First-principles data

Calculations on a MoVO₅(010) slab (Cm) (3.7 Å thick film) with HSE06 yield a net magnetization of 0.14 Bohr magnetons per atom. Calculations on Mn₆SiGe₃ (R3m) with r2SCAN yield a density of 6.543 g/cm^3, an average distance from each atom to its closest neighbor of 2.502 Å, a unit-cell parameter a of 5.139 Å, a lattice constant c of 19.16 Å, an avg. distance from Ge to its 6 NNs of 2.535 Å and an avg. distance from Si to its 6 NNs of 2.558 Å. With r2SCAN, we obtain for a neutral O vacancy defect in NiPtSr₂O₆ (R-3) (40-atom host supercell) a maximum host-atom displacement Δr_max of 0.364 Å. Calculations on a NiCo₃(111) slab (Pm-3m) (4.0 Å thick film) with rev-vdW-DF2 yield an electronic DOS in a window of about ±0.2 eV centered on the Fermi energy of 1.177 states/eV per atom, a spin polarization near E_F of -75.51 % and a maximum spin magnetic moment on a single atom of 1.667 Bohr magnetons. With r²SCAN+D3(BJ), we obtain for TaNb2VS10 (Pm) (remark: doubtful: the cell and its end members may not have kept one structure) a mixing energy relative to Nb₃VS₁₀ and Ta₃VS₁₀ in the Pm structure of 0.220 meV atom⁻¹. Calculations on Co₆NiTi (Fm-3m) with r2SCAN (remark: doubtful) yield a cell volume per atom of 11.2 A^3/atom. With HSE06, we obtain for an Au₂LaCa₂(100) slab (P4/mbm) (11.8 Å thick film) a work function of 2.95 eV. With PBEsol, we obtain for Ni5Ag3 (Fmmm) a cell volume per atom of 12.7 A^3/atom. Calculations on SnAu₈ (I4/mmm) with PET-OMAD-S (machine-learned potential) yield a stiffness matrix element C44 of 14.54 GPa, a maximum phonon frequency at Γ (simulation cell) of 126.7 cm⁻¹, a Hill-averaged Poisson ratio of 0.457, a polycrystalline P-wave velocity of 2.986 km/s, a v_t (polycrystal) of 0.838 km/s and a Debye temperature from elastic wave velocities of 109.5 K. With HISS, we obtain for a Nb₄HfN₅(100) slab (I4/m) (14.1 Å thick film) a calculated band gap of 0.00 eV. With r²SCAN+rVV10, we obtain for a LiP(010) slab (P2₁/c) (7.4 Å thick film) a surface energy σ of 0.89 J/m². Calculations on a neutral Al vacancy defect (site 4 of 6) in Al₆Ga₄P₅Sb₅ (P1) (40-atom host supercell) with r2SCAN yield an average outward displacement of the defect's nearest neighbors of -0.236 Å and a maximum host-atom displacement Δr_max of 0.478 Å.